Computed values

A Cl atom (in Cl5Si2; bonded to Si; one of 5 alike) of reacted Si2Cl6 (split into Cl5Si2 (on P) and Cl (on In)) on bare InP(110) (coverage 0.68 per nm²) was studied in r²SCAN ΔSCF on r²SCAN+rVV10 geometries (remark: not checked against measurements; other products may be lower), where its chemical shift ΔEb of the chlorine 2p3/2 binding energy relative to chlorine bonded to silicon in Si2Cl6 vapour equals -1.54 eV, its Cl 2p3/2 binding-energy shift excluding final-state relaxation, relative to Cl bound to Si in gaseous Si2Cl6 equals 0.02 eV and its core-hole screening part of the Cl 2p3/2 CLS relative to Cl bonded to Si in an isolated Si2Cl6 molecule equals -1.56 eV. Within RPBE ΔSCF on r²SCAN+rVV10 geometries, a Cl atom (bonded to 3 Ta of the surface; one of 2 alike) of the adsorbed product of the step WCl4* → WCl3* + Cl* (earlier: WCl5 dissociates at its bond to Cl) on pristine Ta(110) (surface coverage 0.81 nm⁻²) (remark: not checked against measurements; the product may have lower forms) is found to have a Cl 2p3/2 binding energy shift relative to Cl bonded to H in gas-phase HCl (work function of the adsorbate-free surface added) of -3.01 eV. Within r²SCAN ΔSCF on r²SCAN+rVV10 geometries, a Cl atom (bonded to 2 Ta of the surface) of reacted SiCl2 (split into ClSi (on N and Ta) and Cl (on Ta)) on bare, distorted (100) surface of cubic TaN (surface coverage 0.65 nm⁻²) (remark: not checked against measurements; the thin slab distorts; the surface is metastable, as it has a lower form; includes a rearrangement of the slab; the slab is probably too thin, so it may be 0.4 eV off; other products may be lower) is found to have a Cl 2p3/2 binding energy shift relative to Cl bonded to Si in gas-phase SiCl2 (work function of the adsorbate-free surface added) of -3.74 eV, a Cl 2p3/2 BE shift, initial-state part (adsorbate-free surface WF added, reference: Cl bonded to Si in gas-phase SiCl2) of -1.31 eV and a Cl 2p3/2 BE shift due to final-state effects, referenced to Cl bound to Si in SiCl2 vapor (WF of the adsorbate-free surface added to the BE) of -2.43 eV. Within PBEsol ΔSCF on r²SCAN+rVV10 geometries, a Cl atom (in Cl3Ti; bonded to Ti, and to 2 Zn of the surface) of reacted TiCl4 (split into Cl3Ti (on F, O and Zn) and Cl (on Zn)) on fluorinated wurtzite ZnO(10-10), with 11.9 F per nm² (coverage 0.75 per nm²) (remark: not checked against measurements; the surface is metastable, as it has a lower form; other products may be lower) is found to have a chemical shift ΔEb of the chlorine 2p3/2 binding energy relative to chlorine bonded to titanium in TiCl4 vapour of -0.15 eV. Within HSE06 ΔSCF on r²SCAN+rVV10 geometries, a Cl atom (bonded to Hf, and to Ga of the surface) of intact adsorbed HfCl4 on beta-Ga2O3 (010) (clean surface) (surface coverage 0.73 nm⁻²) (remark: not checked against measurements; the surface is metastable, as it has a lower form; at best metastable, as a reacted form is lower; a bond of the surface opens) is found to have a chemical shift ΔEb of the chlorine 2p3/2 binding energy relative to chlorine bonded to hafnium in HfCl4 vapour of -0.85 eV. A Cl atom (bonded to Zr, and to 2 Co of the surface; one of 2 alike) of intact adsorbed ZrCl4 on pristine Co(0001) (surface coverage 1.19 nm⁻²) was studied in RPBE ΔSCF on r²SCAN+rVV10 geometries (remark: not checked against measurements), where its Cl 2p3/2 binding energy shift relative to Cl bonded to Zr in gas-phase ZrCl4 (work function of the adsorbate-free surface added) equals -2.18 eV. A Cl atom (bonded to Ta, and to Zr of the surface) of intact adsorbed TaCl5 on hydroxylated monoclinic ZrO2 (-111) facet with 4.5 μ-OH groups per nm² (surface coverage 0.75 nm⁻²) was studied in r²SCAN ΔSCF on r²SCAN+rVV10 geometries (remark: not checked against measurements; a bond of the surface opens), where its Cl 2p3/2 CLS relative to gas-phase TaCl5 (Cl bonded to Ta, averaged over 5 atoms) equals -2.56 eV, its Cl 2p3/2 initial-state CLS relative to the Cl bonded to Ta in the free TaCl5 molecule, mean of 5 such atoms equals -1.50 eV and its final-state (screening) contribution to the Cl 2p3/2 binding-energy shift relative to Cl bonded to Ta in gaseous TaCl5, averaged over 5 such atoms equals -1.06 eV. Within PBEsol ΔSCF on r²SCAN+rVV10 geometries, a Cl atom (bonded to Zr, and to W of the surface; one of 3 alike) of intact adsorbed ZrCl4 on pristine W(110) (surface coverage 0.88 nm⁻²) (remark: not checked against measurements; partly dissociated, with a bond stretched by over 18%) is found to have a Cl 2p3/2 binding energy shift relative to Cl bonded to Zr in gas-phase ZrCl4 (work function of the adsorbate-free surface added) of -2.11 eV. Within HSE06 ΔSCF on r²SCAN+rVV10 geometries, a Cl atom (in Cl3HW; bonded to W; Cl-W 2.27 Å) of the adsorbed product of the step O-WCl4* + AlHMe2 → O-WHCl3* + AlMe2Cl (earlier: WCl5 binds at O-H and loses Cl as HCl) on silanol-terminated SiO2 (α-cristobalite, (101) face) with 4.9 single ≡Si–OH sites per nm² (surface coverage 0.61 nm⁻²) (remark: not checked against measurements; the product may have lower forms; less sure, as electrons probably drifted into a level that the hole pulls down) is found to have a chemical shift ΔEb of the chlorine 2p3/2 binding energy relative to chlorine bonded to hydrogen in HCl vapour of -2.61 eV. A Cl atom (bonded to Hf of the surface) of reacted WCl6 (split into Cl5W (on Hf and O) and Cl (on Hf)) on hydroxylated (-111) surface of monoclinic HfO2 with 2.3 terminal and 2.3 bridging OH groups per nm² (surface coverage 0.76 nm⁻²) was studied in HSE06 ΔSCF on r²SCAN+rVV10 geometries (remark: not checked against measurements; other products may be lower), where its chemical shift ΔEb of the chlorine 2p3/2 binding energy relative to chlorine bonded to tungsten in WCl6 vapour equals -3.00 eV. Within PBEsol ΔSCF on r²SCAN+rVV10 geometries, a Cl atom (in Cl4Mo; bonded to Mo, and to Ir of the surface; Cl-Mo 2.50 Å, Cl-surface Ir 2.40 Å; one of 2 alike) of reacted MoCl5 (split into Cl4Mo (on Ir and O) and Cl (on Ir)) on Ir(111) with a quarter monolayer of O adsorbed at fcc hollows in a (2×2) pattern (surface coverage 0.98 nm⁻²) (remark: not checked against measurements; other products may be lower) is found to have a Cl 2p3/2 binding energy shift relative to Cl bonded to H in gas-phase HCl (work function of the adsorbate-free surface added) of -3.41 eV. Within RPBE ΔSCF on r²SCAN+rVV10 geometries, a Cl atom (in Cl3Si; bonded to Si; one of 2 alike) of reacted SiHCl3 (split into Cl3Si (on Pd) and H (on Pd)) on pristine Pd(111) (surface coverage 0.95 nm⁻²) (remark: not checked against measurements; other products may be lower) is found to have a Cl 2p3/2 binding energy shift relative to Cl bonded to Si in gas-phase SiHCl3 (work function of the adsorbate-free surface added) of -3.14 eV. A Cl atom (bonded to Ta) of intact adsorbed TaCl5 on pristine Ru(0001) (surface coverage 0.99 nm⁻²) was studied in r²SCAN ΔSCF on r²SCAN+rVV10 geometries (remark: not checked against measurements; a charge-transfer final state, so the main line may lie higher), where its ΔEB(Cl 2p3/2) + Φ(adsorbate-free surface), relative to the average over 5 Cl bonded to Ta in gaseous TaCl5 equals -3.19 eV and its final-state (screening) part of the Cl 2p3/2 shift (relative to Cl bonded to Ta in gaseous TaCl5, a mean over 5 such atoms, after adding the adsorbate-free surface's work function) equals -1.97 eV. Within RPBE ΔSCF on r²SCAN+rVV10 geometries, a Cl atom (bonded to Al, and to Si of the surface; one of 2 alike) of intact adsorbed AlMeCl2 on bare CoSi2(111) slab whose topmost trilayer is Si–Co–Si (surface coverage 0.91 nm⁻²) (remark: not checked against measurements; at best metastable, as a reacted form is lower) is found to have a core-level Cl 2p3/2 binding-energy shift (relative to Cl bonded to Al in gaseous AlMeCl2, after adding the adsorbate-free surface's work function) of -1.73 eV. A Cl atom (bonded to W, and to 2 Rh of the surface; Cl-W 2.59 Å, Cl-surface Rh 2.49 to 2.52 Å) of intact adsorbed WOCl4 on pristine Rh(111) (surface coverage 1.01 nm⁻²) was studied in RPBE ΔSCF on r²SCAN+rVV10 geometries (remark: not checked against measurements; partly dissociated, with a bond stretched by over 18%; at best metastable, as a reacted form is lower), where its Cl 2p3/2 binding energy shift relative to Cl bonded to W in gas-phase WOCl4 (work function of the adsorbate-free surface added) equals -2.13 eV. A Cl atom (bonded to Zr, and to Ga of the surface; one of 4 alike) of intact adsorbed ZrCl4 on bare GaN(10-10) surface (surface coverage 1.01 nm⁻²) was studied in PBEsol ΔSCF on r²SCAN+rVV10 geometries (remark: not checked against measurements), where its chemical shift ΔEb of the chlorine 2p3/2 binding energy relative to chlorine bonded to zirconium in ZrCl4 vapour equals -1.88 eV. A Cl atom (bonded to Si, and to Al of the surface; Cl-Si 2.09 Å, Cl-surface Al 2.38 Å) of intact adsorbed SiCl4 on AlN(0001), with three F for every four top Al atoms (coverage 1.00 per nm²) was studied in HSE06 ΔSCF on r²SCAN+rVV10 geometries (remark: not checked against measurements; the slab has an unscreened polarization field; at best metastable, as a reacted form is lower; a bond of the surface opens), where its chemical shift ΔEb of the chlorine 2p3/2 binding energy relative to chlorine bonded to silicon in SiCl4 vapour equals 0.38 eV. A Cl atom (in Cl5Si2; bonded to Si; one of 5 alike) of the adsorbed product of the step Si-H* + Si2Cl6 → Si-Si(SiCl3)Cl2* + HCl (SiCl3 = trichlorosilyl) on hydrogen-passivated Si0.5Ge0.5(100)-2×1 surface (one H on each dimer atom) (surface coverage 0.82 nm⁻²) was studied in r²SCAN ΔSCF on r²SCAN+rVV10 geometries (remark: not checked against measurements; one random arrangement of the alloy; the product may have lower forms), where its chemical shift ΔEb of the chlorine 2p3/2 binding energy relative to chlorine bonded to silicon in Si2Cl6 vapour equals -1.55 eV, its Cl 2p3/2 binding-energy shift excluding final-state relaxation, relative to Cl bound to Si in gaseous Si2Cl6 equals -0.34 eV and its core-hole screening part of the Cl 2p3/2 CLS relative to Cl bonded to Si in an isolated Si2Cl6 molecule equals -1.21 eV. A Cl atom (in Cl3W; bonded to W) of reacted WCl6 (split into Cl3W (on Si and Ti) and 3 × Cl (on Ti)) on bare C54-TiSi2(001) (coverage 0.64 per nm²) was studied in RPBE ΔSCF on r²SCAN+rVV10 geometries (remark: not checked against measurements; the thin slab distorts; the surface is metastable, as it has a lower form; other products may be lower; a charge-transfer final state, so the main line may lie higher), where its Cl 2p3/2 binding energy shift relative to Cl bonded to W in gas-phase WCl6 (work function of the adsorbate-free surface added) equals -4.09 eV. Within PBEsol ΔSCF on r²SCAN+rVV10 geometries, a Cl atom (in Cl3Hf; bonded to Hf; one of 3 alike) of the adsorbed product of the step C-H* + HfCl4 → C-HfCl3* + HCl on diamond(111), with one H on each top C atom (coverage 1.14 per nm²) (remark: not checked against measurements; the product may have lower forms) is found to have a chemical shift ΔEb of the chlorine 2p3/2 binding energy relative to chlorine bonded to hafnium in HfCl4 vapour of -2.29 eV. A Cl atom (no bond to the surface; accepting 3 H bonds from O) of reacted HCl (split into Cl (with no bond to the surface) and H (on O)) on hydroxylated α-Al2O3(0001) (5.1 terminal OH/nm², 5.1 bridging OH/nm²) (surface coverage 0.73 nm⁻²) was studied in r²SCAN ΔSCF on r²SCAN+rVV10 geometries (remark: not checked against measurements; other products may be lower), where its chemical shift ΔEb of the chlorine 2p3/2 binding energy relative to chlorine bonded to hydrogen in HCl vapour equals -3.01 eV, its Cl 2p3/2 binding-energy shift excluding final-state relaxation, relative to Cl bound to H in gaseous HCl equals -0.97 eV and its core-hole screening part of the Cl 2p3/2 CLS relative to Cl bonded to H in an isolated HCl molecule equals -2.04 eV. Within r²SCAN ΔSCF on r²SCAN+rVV10 geometries, a Cl atom (in Cl5Si2; bonded to Si; Cl-Si 2.08 Å) of reacted Si2Cl6 (split into Cl5Si2 (on Cu) and Cl (on Cu)) on bare Cu(100) (coverage 0.99 per nm²) (remark: not checked against measurements; other products may be lower) is found to have a Cl 2p3/2 binding energy shift relative to Cl bonded to Si in gas-phase Si2Cl6 (work function of the adsorbate-free surface added) of -2.04 eV, a Cl 2p3/2 BE shift, initial-state part (adsorbate-free surface WF added, reference: Cl bonded to Si in gas-phase Si2Cl6) of 0.23 eV and a Cl 2p3/2 BE shift due to final-state effects, referenced to Cl bound to Si in Si2Cl6 vapor (WF of the adsorbate-free surface added to the BE) of -2.27 eV. A Cl atom (bonded to 3 Nb of the surface) of the adsorbed product of the step MoCl5 → MoCl4* + Cl* on bare Nb(110) (coverage 0.81 per nm²) was studied in PBEsol ΔSCF on r²SCAN+rVV10 geometries (remark: not checked against measurements; the product may have lower forms), where its Cl 2p3/2 binding energy shift relative to Cl bonded to H in gas-phase HCl (work function of the adsorbate-free surface added) equals -3.21 eV. Within PBEsol ΔSCF on r²SCAN+rVV10 geometries, a Cl atom (bonded to Si) of intact adsorbed SiCl2 on bare, unpassivated NiSi(010) (space group No. 62, Pnma setting, b shortest) (surface coverage 0.89 nm⁻²) (remark: not checked against measurements; the thin slab distorts; the surface is metastable, as it has a lower form; at best metastable, as a reacted form is lower) is found to have a Cl 2p3/2 binding energy shift relative to Cl bonded to Si in gas-phase SiCl2 (work function of the adsorbate-free surface added) of -2.28 eV.